{"compound": "RuHOF3(a) → RuOF3(a) + H(a) on the Ru(0001) facet", "method": "rev-vdW-DF2", "remark": "this method missed its lab check; further bonds break past the saddle", "transition-state energy relative to the adsorbed reactant [eV]": 0.42}